DFT results

Crystal	System	Functional	Remark	Result
Nb at a Σ = 11 (332)[1-10] symmetric tilt GB in body-centred cubic Mo	Γ = 1/0.93 atoms/nm²	RPBE	the same calculation in r2SCAN missed its lab check	energy change on moving the solute from a substitutional site in bulk Mo to the most stable segregation site -0.18 eV
silver at the coincidence-lattice interface of molybdenum (110) with the aluminum-terminated (0001) face of α-phase Al2O3	solute at the most stable interstitial site, one per 0.77 nm², 11:4 coincidence cell, 7.1° rotation, Al2O3 strained by 2.4% and -3.9%	DFT (r2SCAN)	not checked against measurements; an idealized interface, with no sites tried inside the Al2O3; the cell's two interfaces act on each other across the thin layer	segregation energy ΔE_seg from a bulk Mo substitutional site (negative if bound) -1.17 eV
In at the coincidence interface of Mo(001) with TiN(001)	substituting on the most compressed Mo site, one solute atom per 0.79 nm², matched at 8:9 surface cells, rotated by 45°, TiN strained by -0.7% and -0.7%	DFT (r2SCAN)	not checked against measurements; an idealized interface, with no sites tried inside the TiN	segregation energy ΔE_seg from a bulk Mo substitutional site (negative if bound) 0.16 eV
Al at the coincidence interface of Mo(110) with Ru(0001)	one solute atom per 1.05 nm², matched at 15:16 surface cells, rotated by 24.7°, Ru strained by 3% and 0.9%	RPBE	not checked against measurements; an idealized interface, with no sites tried inside the Ru	energy change on moving the solute from a substitutional site in bulk Mo to the most stable segregation site -0.24 eV
F at the Mo/TaN coincidence phase boundary, (110) plane of Mo against the Ta-terminated (0001) plane of WC-type TaN	one impurity atom per 1.05 nm², near-coincidence match of 15:14 surface cells, in-plane rotation 0.4°, misfit accommodated by straining TaN 1.4% and -0.7%	DFT (PBEsol)	not checked against measurements; an idealized interface, with no sites tried inside the TaN	energy change on moving the solute from a substitutional site in bulk Mo to the most stable segregation site -1.62 eV
interfacial W in Mo(110)/bcc Ta(110) matched in a coincidence cell	one solute atom per 0.63 nm², with Ta strained 1.1% and 1.1% to fit a 9:8 surface-cell match at 19.5° rotation	DFT (PBEsol)	not checked against measurements; an idealized interface, with no sites tried inside the Ta; an atom of the conductor has entered the other material	energy change on moving the solute from a substitutional site in bulk Mo to the most stable segregation site 0.00 eV
interfacial Re in the Mo(110)/SiO2(0001) coincidence interface (crystalline SiO2, α-quartz structure, O-terminated)	one impurity atom per 1.19 nm², near-coincidence match of 17:6 surface cells, in-plane rotation 4.7°, misfit accommodated by straining SiO2 -0.9% and -4.3%	DFT (r2SCAN)	not checked against measurements; an idealized interface, with no sites tried inside the SiO2; the partner has distorted	energy change on moving the solute from a substitutional site in bulk Mo to the most stable segregation site -0.13 eV
tantalum at the coincidence-lattice interface between Mo(110) and the N-terminated (000-1) face of wurtzite-structure AlN	one impurity atom per 0.84 nm², near-coincidence match of 6:5 surface cells, in-plane rotation 19.5°, misfit accommodated by straining AlN 1.4% and -0.6%	DFT (PBEsol)	not checked against measurements; an idealized interface, with no sites tried inside the AlN	energy change on moving the solute from a substitutional site in bulk Mo to the most stable segregation site -0.20 eV